Computed values

Mg$_{6}$S$_{5}$Se (P3m1) by DFT-PBE -> computed smallest direct gap 3.014 eV
1T-TiSe2 (P-3m1), +2% biaxial strain in the (0001) plane by PBE+D3(BJ) -> density of states within about 0.2 eV of the Fermi level 0.304 states/eV per atom, mean Fermi velocity 3.733 10⁵ m/s, energy relative to the unstrained cell 6.231 meV/atom, mean in-plane stress, positive in tension 2.625 GPa